perovskite potassium tantalum oxide, (100) facet
functional: r2SCAN meta-GGA
surface energy: 0.97 J/m2

BiAl4Sn3P4S20Br (P1), (001) surface
functional: r2SCAN+rVV10
surface energy: 0.11 J/m2

Nb2H3 (Fdd2), (110) facet
functional: r2SCAN meta-GGA
surface energy: 1.09 J/m2

MnGe2O6 (Pnnm), (010) surface
functional: r2SCAN meta-GGA
surface energy: 1.26 J/m2

Ti2NbC2N (Immm), (130) facet
functional: r2SCAN meta-GGA
surface energy: 1.67 J/m2

Cs2HgGe (Cmcm), (100) facet
functional: r2SCAN meta-GGA
surface energy: 0.18 J/m2

MnAlSi (P4/nmm), (111) facet
functional: r2SCAN meta-GGA
surface energy: 1.49 J/m2

Ni2V8O15 (C2/c), (10-2) facet
functional: r2SCAN meta-GGA
surface energy: 1.34 J/m2

In16O17 (I-4m2), (001) facet
functional: r2SCAN meta-GGA
surface energy: 0.72 J/m2

Bi3Rh3O11 (Pn-3), (110) facet
functional: GGA-PBEsol
surface energy: 1.15 J/m2

PtInTaO6 (P4_2nm), (100) facet
functional: r2SCAN meta-GGA
surface energy: 1.51 J/m2

ordered RuTe1.75Se0.25 (R3), (10-11) facet
functional: r2SCAN meta-GGA
surface energy: 0.86 J/m2

Cd5Bi2 (R-3m), (0001) facet
functional: r2SCAN+D4
surface energy: 0.24 J/m2

Na2SrS2 (P-3m1), (0001) facet
functional: r2SCAN meta-GGA
surface energy: 0.28 J/m2

Cs8Rb9O4 (P-3), (0001) facet
functional: r2SCAN+rVV10
surface energy: 0.06 J/m2

CsRbZnPb (Pnma), (310) facet
functional: r2SCAN meta-GGA
surface energy: 0.30 J/m2

LiPtGa (P-3m1), (01-12) facet
functional: GGA-PBEsol
surface energy: 1.15 J/m2

YMg4Cu (Cmmm), (010) facet
functional: r2SCAN meta-GGA
surface energy: 0.91 J/m2

Yb2HfO4 (Pbam), (010) facet
functional: r2SCAN meta-GGA
surface energy: 1.16 J/m2

V5Ga2C3 (R-3m), (01-15) facet
functional: r2SCAN meta-GGA
surface energy: 2.22 J/m2

MgNb2Si2 (P4/mbm), (211) facet
functional: r2SCAN meta-GGA
surface energy: 1.95 J/m2

CsAcS2 (R-3m), (0001) facet
functional: r2SCAN+rVV10
surface energy: 0.47 J/m2

TeSe2 (P2/c), (012) facet
functional: r2SCAN meta-GGA
remark: perhaps lowered by a distortion
surface energy: 0.10 J/m2

ScPdZn (Cmcm), (011) surface
functional: r2SCAN meta-GGA
surface energy: 1.40 J/m2